| Crystal | System | Theory | Remark | Result |
|---|---|---|---|---|
| the reaction HCOOH* → CHOH* + O* on Ru(0001) precovered with 1.9 chd per nm² | 1.59 nm² cell, chd: 1,3-cyclohexadiene | harmonic transition-state theory on r²SCAN+rVV10//rev-vdW-DF2 | the same calculation in rev-vdW-DF2 missed its lab check on clean surfaces' barriers; an adsorbed state may be short-lived | log10 of the reverse reaction rate per site in s⁻¹ at unit coverages and 300 °C -0.1 |
| reaction Al(EtCp)Cl* → Al(EtCp)* + Cl* on Al/Ru-terminated RuAl(110) | - | harmonic transition-state theory on optB88-vdW//rev-vdW-DF2 | the same calculation in rev-vdW-DF2 missed its lab check on barriers | log10 of the reverse reaction rate per site in s⁻¹ at unit coverages and 300 °C 10.2 |
| reaction Ni(tmeda)Cl2* + AlI3* → Ni(tmeda)Cl* + AlClI3* on Al-terminated Ni2Al3(10-11) | tmeda: tetramethylethylenediamine | harmonic transition-state theory on rev-vdW-DF2 | this method missed its lab check on barriers; an adsorbate has partly split; further bonds break past the saddle | log10 of the reverse reaction rate per site in s⁻¹ at unit coverages and 300 °C 9.3 |
| reaction CO* → C* + O* on Si-terminated tetragonal WSi2(112) precovered with 14.5 Si per nm² | surface cell area 1.24 nm² | harmonic transition-state theory on RPBE//rev-vdW-DF2 | the surface itself rearranges; the layer rearranges into a lower form than its reference; an adsorbed state may be short-lived; the search may have missed a lower arrangement of the layer | log10 of the reverse reaction rate per site in s⁻¹ at unit coverages and 300 °C -8.4 |
| Al(CH3)2(a) + RhCl(CO)2(a) → Al(CH3)2Cl(a) + Rh(CO)2(a) on a Rh(111) surface | - | harmonic transition-state theory on RPBE//rev-vdW-DF2 | a ligand is bound by another atom than usual | log10 of the reverse reaction rate per site in s⁻¹ at unit coverages and 300 °C 12.4 |
| dissociation of adsorbed Si3H8 into adsorbed SiH3SiHSiH3 and H on CO-precovered Co/Si-terminated CoSi(100) (3.4 CO/nm²) | surface cell area 1.17 nm² | harmonic transition-state theory on r²SCAN+rVV10//rev-vdW-DF2 | the same calculation in rev-vdW-DF2 missed its lab check on clean surfaces' barriers; an adsorbate has partly split; the barrier may be too low, as DFT didn't follow the whole path; the slab's lower magnetic state isn't used | log10 of the reverse reaction rate per site in s⁻¹ at unit coverages and 300 °C 3.4 |
| dissociation of adsorbed Si2H6 into SiH3SiH2* and H* on Si-terminated NbSi2(10-12) bearing 7.8 CH3O per nm² | surface cell area 1.53 nm² | harmonic transition-state theory on RPBE//rev-vdW-DF2 | the surface itself rearranges; an adsorbed state may be short-lived; the barrier may be far too high, as the top wasn't joined to the reactant; no saddle, as the path falls straight to the products | log10 of the reverse reaction rate per site in s⁻¹ at unit coverages and 300 °C 9.3 |
| Co(tmeda)Cl2* + Al* → Co(tmeda)Cl* + AlCl* on the Co(0001) surface | tmeda: tetramethylethylenediamine | harmonic transition-state theory on optB88-vdW//rev-vdW-DF2 | the same calculation in rev-vdW-DF2 missed its lab check on barriers; a pose with a barely broken bond is lower; only an estimate, as no saddle converged | log10 of the reverse reaction rate per site in s⁻¹ at unit coverages and 300 °C 7.7 |
| elementary step Si3H8(ads) → SiH3SiHSiH3(ads) + H(ads) on CsCl-structured RuSi(110) terminated by both Ru and Si, at PF3 precoverage of 3.1 nm⁻² | surface cell area 0.97 nm² | harmonic transition-state theory on RPBE//rev-vdW-DF2 | an adsorbate has partly split; an adsorbed state may be short-lived | log10 of the reverse reaction rate per site in s⁻¹ at unit coverages and 300 °C 8.5 |
| surface reaction MoCl4(ads) + SiI3(ads) → MoCl3(ads) + SiClI3(ads) on Si-terminated Mo5Si3(110) | - | harmonic transition-state theory on optB88-vdW//rev-vdW-DF2 | the same calculation in rev-vdW-DF2 missed its lab check on barriers; close to its periodic image, so may depend on the cell's size; the barrier may be far too high, as the path may not begin at the reactant's lowest pose; the path may not begin at the reactant's pose; only an estimate, as no saddle converged; further bonds break past the saddle | log10 of the reverse reaction rate per site in s⁻¹ at unit coverages and 300 °C -13.7 |
| reaction SiH3OC(CH3)(CHC(CH3)(O))* → acac* + SiH3* on Ni/Si-terminated NiSi(010) (axes b < a < c) | acac: acetylacetonate | harmonic transition-state theory on rev-vdW-DF2 | this method missed its lab check on barriers; a pose with a barely broken bond is lower | log10 of the reverse reaction rate per site in s⁻¹ at unit coverages and 300 °C 3.0 |
| Si2H6* ⟶ SiH3SiH2* + H* on a 15.8 nm⁻² Si-precovered, Si-terminated PtSi(011) surface (b < a < c) | surface cell area 1.58 nm² | harmonic transition-state theory on optB88-vdW//rev-vdW-DF2 | the same calculation in rev-vdW-DF2 missed its lab check on clean surfaces' barriers; the surface itself rearranges; the layer rearranges into a lower form than its reference; an adsorbed state may be short-lived; the search may have missed a lower arrangement of the layer | log10 of the reverse reaction rate per site in s⁻¹ at unit coverages and 300 °C -7.2 |
| reaction Ir(Cp)* → Ir(cyclo[CCHCHCHCH])* + H* on Ir(211) | - | harmonic transition-state theory on r²SCAN+rVV10//rev-vdW-DF2 | the same calculation in rev-vdW-DF2 missed its lab check on barriers; an adsorbate's ring lies on the surface, and has nearly left its metal | log10 of the reverse reaction rate per site in s⁻¹ at unit coverages and 300 °C 5.0 |
| dissociation of adsorbed NiCl2 into adsorbed NiCl and Cl on Al/Ni-terminated NiAl(110) with 12.8 preadsorbed H atoms per nm² | surface cell area 0.94 nm² | harmonic transition-state theory on rev-vdW-DF2 | this method missed its lab check on clean surfaces' barriers; the barrier may be too high, as the path starts above the reactants' lowest state; the saddle has no imaginary mode on a rigid slab; the layer rearranges into a higher form than its reference, and a lower one may exist | log10 of the reverse reaction rate per site in s⁻¹ at unit coverages and 300 °C 7.6; log10 of the reactive sticking coefficient at 300 °C, neglecting site blocking by the layer 0.0 |
| Mo(NH)(PF3)* → MoN(PF3)* + H* on the Mo/N-terminated β-Mo2N(001) surface | - | harmonic transition-state theory on optB88-vdW//rev-vdW-DF2 | the same calculation in rev-vdW-DF2 missed its lab check on barriers; a ligand is bound by another atom than usual | log10 of the reverse reaction rate per site in s⁻¹ at unit coverages and 300 °C 2.3 |
| reaction Ti(cyclo[CCHCHCHCH])(CH3)2(Cp)* → Ti(CH3)2(Cp)* + cyclo[CCHCHCHCH]* on Si/Ti-terminated Ti5Si3(0001) | - | harmonic transition-state theory on r²SCAN+rVV10//rev-vdW-DF2 | the same calculation in rev-vdW-DF2 missed its lab check on barriers; run without spin, with rev-vdW-DF2's change with spin added; the program warned about an electronic state | log10 of the reverse reaction rate per site in s⁻¹ at unit coverages and 300 °C -16.3 |
| breakup of surface-bound SiH2Br into an adsorbed SiHBr fragment and one hydrogen adatom on the scandium/silicon-terminated (010) face of ScSi (c the shortest axis, b the longest) | - | harmonic transition-state theory on rev-vdW-DF2 | this method missed its lab check on barriers; the saddle has no imaginary mode on a rigid slab; a lower minimum than the products' lies just after the saddle | log10 of the reverse reaction rate per site in s⁻¹ at unit coverages and 300 °C 13.1 |
| adsorbed CH3CCHNCH3 → adsorbed CH3NCHCCH2 + adsorbed H on θ-CuAl2(101) with Al/Cu termination | - | harmonic transition-state theory on rev-vdW-DF2 | this method missed its lab check on barriers | log10 of the reverse reaction rate per site in s⁻¹ at unit coverages and 300 °C 3.0 |
| the reaction Al(CH3CH(CH2)CH3)3I* → Al(CH3CH(CH2)CH3)2I* + CH3CH(CH2)CH3* on Al-terminated D023-ZrAl3(110) | - | harmonic transition-state theory on optB88-vdW//rev-vdW-DF2 | the same calculation in rev-vdW-DF2 missed its lab check on barriers; an earlier saddle may be higher; the saddle is mainly another motion than the bond's breaking | log10 of the reverse reaction rate per site in s⁻¹ at unit coverages and 300 °C 3.6 |
| dissociation of adsorbed SiBr3N(CH3)2 into adsorbed SiBr2N(CH3)2 and Br on Si/Ti-terminated C54 TiSi2(131) (a < b < c setting) | - | harmonic transition-state theory on RPBE//rev-vdW-DF2 | a bond is so stretched that an adsorbate may be little more than its pieces; no saddle was found on the path | log10 of the reverse reaction rate per site in s⁻¹ at unit coverages and 300 °C -11.0 |
| dissociation of adsorbed SiCl3OCH3 into adsorbed SiCl2OCH3 and adsorbed Cl on the Si-terminated (021) surface of ZrSi2 (c < a < b setting) | - | harmonic transition-state theory on optB88-vdW//rev-vdW-DF2 | the same calculation in rev-vdW-DF2 missed its lab check on barriers; the saddle is mainly another motion than the bond's breaking | log10 of the reverse reaction rate per site in s⁻¹ at unit coverages and 300 °C -5.5; base-10 logarithm of the reactive sticking coefficient at 300 °C -3.0 |
| reaction H2* → 2 H* on I-precovered (4.9 nm⁻²), Al/Ir-terminated IrAl(110) | surface cell area 1.02 nm² | harmonic transition-state theory on r²SCAN+rVV10//rev-vdW-DF2 | the same calculation in rev-vdW-DF2 missed its lab check on clean surfaces' barriers | log10 of the reverse reaction rate per site in s⁻¹ at unit coverages and 300 °C -1.6; log10 of the reactive sticking coefficient at 300 °C, neglecting site blocking by the layer -10.5 |
| CCC* → C2* + C* on Ni(111) | - | harmonic transition-state theory on RPBE//rev-vdW-DF2 | the surface itself rearranges; a lower minimum than the products' lies just after the saddle | log10 of the reverse reaction rate per site in s⁻¹ at unit coverages and 300 °C 2.2 |
| the reaction Ni(CH2CHCH2)2* → Ni(CH2CHCH2)(CH2CCH2)* + H* on Ni-terminated δ-Ni2Si(100) (axes b < a < c) precovered with 8.6 SiCl per nm² | 1.05 nm² cell | harmonic transition-state theory on RPBE//rev-vdW-DF2 | the surface itself rearranges; the layer rearranges into a lower form than its reference; an adsorbed state may be short-lived; the layer has a lower arrangement that the search missed; the layer rearranges into a higher form than its reference, and a lower one may exist; the barrier may be too low, as DFT didn't follow the whole path | log10 of the reverse reaction rate per site in s⁻¹ at unit coverages and 300 °C -24.9 |